Computed values

1. monoclinic HfO2, Ru_Hf, charge -3, spin 1/2, about C1 symmetry, nucleus: O with 3 Hf at 2.04 to 2.15 Å, 3.13 Å from the atom with the most spin: PBEsol on HSE06 geometries (remark: this charge is never the stable one) Fermi contact hyperfine coupling a_iso of ¹⁷O -10.0 MHz, ¹⁷O dipolar hyperfine coupling T (A∥ = a_iso + 2T) -2.63 MHz, quadrupolar coupling constant χ of oxygen-17 0.69 MHz, spin-up minus spin-down electron count in the atom's Voronoi cell 0.025 electrons
2. β-Ga2O3 [No. 12], Cu_Ga, charge +1, spin 3/2, on the Ga site with 6 O at a mean 2.00 Å, about Cs symmetry, nucleus: O with 3 Ga at 1.88 to 2.10 Å and 1 Cu at 1.94 Å, 1.94 Å from the atom with the most spin: HSE06 hybrid DFT Fermi contact hyperfine coupling a_iso of ¹⁷O -19.7 MHz, ¹⁷O dipolar hyperfine coupling T (A∥ = a_iso + 2T) -11.8 MHz, quadrupolar coupling constant χ of oxygen-17 2.91 MHz, quadrupole asymmetry parameter 0.79, spin-up minus spin-down electron count in the atom's Voronoi cell 0.199 electrons, s contribution to the site's PAW-sphere spin magnetisation 0.008 electrons
3. low quartz (SiO2), P_Si–B_Si center, charge -1, spin 1/2, about C1 symmetry, nucleus: O with 1 B at 1.49 Å and 1 P at 1.60 Å, 1.6 Å from the atom with the most spin: PBEsol on HSE06 geometries (remark: this charge is never the stable one) Fermi contact hyperfine coupling a_iso of ¹⁷O -82.1 MHz, ¹⁷O dipolar hyperfine coupling T (A∥ = a_iso + 2T) -33.5 MHz, quadrupolar coupling constant χ of oxygen-17 -6.32 MHz, spin-up minus spin-down electron count in the atom's Voronoi cell 0.189 electrons
4. monoclinic HfZrO4 [No. 7], Fe_Hf, polar orthorhombic phase, Hf and Zr in alternate (001) planes, charge -1, spin 5/2, about C1 symmetry, nucleus: O with 1 Fe at 1.97 Å, 1 Hf at 2.14 Å and 1 Zr at 2.14 Å, 1.97 Å from the atom with the most spin: r2SCAN on HSE06 geometries (remark: in a test radical the isotropic part was over 25% off the all-electron value) Fermi contact hyperfine coupling a_iso of ¹⁷O -14.0 MHz, ¹⁷O dipolar hyperfine coupling T (A∥ = a_iso + 2T) -2.16 MHz
5. monoclinic ZrO2, Cl_O, charge 0, spin 1/2, on the O site with 3 Zr at a mean 2.09 Å, about C1 symmetry, nucleus: O with 4 Zr at 2.10 to 2.30 Å, 2.1 Å from the atom with the most spin: DD-PBE0 on HSE06 geometries Fermi contact hyperfine coupling a_iso of ¹⁷O 1.54 MHz, ¹⁷O dipolar hyperfine coupling T (A∥ = a_iso + 2T) -6.65 MHz, quadrupolar coupling constant χ of oxygen-17 -0.43 MHz, spin-up minus spin-down electron count in the atom's Voronoi cell 0.071 electrons
6. InGaZnO4 [P2/m], N on O's site next to a vacancy of Zn, Ga and Zn ordered in rows, charge -2, spin 1/2, on the O site with 2 Ga and 2 Zn at a mean 2.03 Å, about Cs symmetry, nucleus: O with 2 Ga at 1.81 to 1.97 Å and 1 Zn at 1.91 Å, 2.84 Å from the atom with the most spin, mean of 2 alike: DD-PBE0 on HSE06 geometries Fermi contact hyperfine coupling a_iso of ¹⁷O -10.0 MHz, ¹⁷O dipolar hyperfine coupling T (A∥ = a_iso + 2T) -3.44 MHz, quadrupolar coupling constant χ of oxygen-17 4.32 MHz, spin-up minus spin-down electron count in the atom's Voronoi cell 0.018 electrons
7. wurtzite ZnO [P63mc], As on O's site, charge +1, spin 1, about C1 symmetry, nucleus: O with 4 Zn at 1.94 to 2.00 Å, 3.2 Å from the atom with the most spin: DD-PBE0 on HSE06 geometries Fermi contact hyperfine coupling a_iso of ¹⁷O -13.3 MHz, ¹⁷O dipolar hyperfine coupling T (A∥ = a_iso + 2T) -5.95 MHz, quadrupolar coupling constant χ of oxygen-17 -1.17 MHz, spin-up minus spin-down electron count in the atom's Voronoi cell 0.074 electrons
8. bixbyite In2O3, H_i–N_O center, charge +1, spin 1/2, about C1 symmetry, nucleus: O with 4 In at 2.12 to 2.23 Å, 2.89 Å from the atom with the most spin: PBEsol on HSE06 geometries (remark: this charge is never the stable one) Fermi contact hyperfine coupling a_iso of ¹⁷O -5.52 MHz, ¹⁷O dipolar hyperfine coupling T (A∥ = a_iso + 2T) -9.15 MHz, spin-up minus spin-down electron count in the atom's Voronoi cell 0.052 electrons
9. alpha-Al2O3, V_O–V_O center, charge +1, spin 1/2, about Ci symmetry, nucleus: O with 4 Al at 1.84 to 1.98 Å, 1.84 Å from the atom with the most spin, mean of 2 alike: r2SCAN on HSE06 geometries (remark: in a test radical the isotropic part was over 25% off the all-electron value) Fermi contact hyperfine coupling a_iso of ¹⁷O -9.63 MHz, ¹⁷O dipolar hyperfine coupling T (A∥ = a_iso + 2T) -2.23 MHz
10. anatase TiO2 [No. 141], H_i–N_O center, charge +1, spin 1/2, about Cs symmetry, nucleus: O with 3 Ti at 1.93 to 1.98 Å, 3.09 Å from the atom with the most spin: PBEsol on HSE06 geometries (remark: this charge is never the stable one) Fermi contact hyperfine coupling a_iso of ¹⁷O -0.94 MHz, ¹⁷O dipolar hyperfine coupling T (A∥ = a_iso + 2T) -1.79 MHz, quadrupolar coupling constant χ of oxygen-17 0.58 MHz, spin-up minus spin-down electron count in the atom's Voronoi cell 0.010 electrons
11. HfSiO4 [I41/amd], vacancy of O next to a vacancy of O, charge -3, spin 1/2, about C1 symmetry, nucleus: O with 1 Si at 1.63 Å and 2 Hf at 2.11 to 2.19 Å, 2.19 Å from the atom with the most spin: PBEsol on HSE06 geometries Fermi contact hyperfine coupling a_iso of ¹⁷O -3.98 MHz, ¹⁷O dipolar hyperfine coupling T (A∥ = a_iso + 2T) -1.82 MHz, quadrupolar coupling constant χ of oxygen-17 -3.53 MHz, spin-up minus spin-down electron count in the atom's Voronoi cell 0.048 electrons
12. cubic Y2O3 [Ia-3], vacancy of O, charge +1, spin 1/2, about C1 symmetry, nucleus: O with 4 Y at 2.24 to 2.34 Å, 2.31 Å from the atom with the most spin: HSE06 hybrid DFT Fermi contact hyperfine coupling a_iso of ¹⁷O -7.41 MHz, ¹⁷O dipolar hyperfine coupling T (A∥ = a_iso + 2T) -1.80 MHz, quadrupolar coupling constant χ of oxygen-17 -0.97 MHz, quadrupole asymmetry parameter 0.61, spin-up minus spin-down electron count in the atom's Voronoi cell 0.032 electrons, s contribution to the site's PAW-sphere spin magnetisation 0.001 electrons
13. orthorhombic Si2N2O [No. 36], H_i–V_N center, charge +1, spin 1/2, about C1 symmetry, nucleus: O with 2 Si at 1.59 to 1.64 Å, 4.62 Å from the atom with the most spin: HSE06 hybrid DFT (remark: this charge is never the stable one) Fermi contact hyperfine coupling a_iso of ¹⁷O -16.1 MHz, ¹⁷O dipolar hyperfine coupling T (A∥ = a_iso + 2T) -5.78 MHz, quadrupolar coupling constant χ of oxygen-17 -5.00 MHz, quadrupole asymmetry parameter 0.18, spin-up minus spin-down electron count in the atom's Voronoi cell 0.032 electrons, s contribution to the site's PAW-sphere spin magnetisation 0.002 electrons